Calculated properties

orthorhombic RuB₂ (100) surface, 7.1 Å thick | PBEsol | γ_surf: 2.94 J/m^2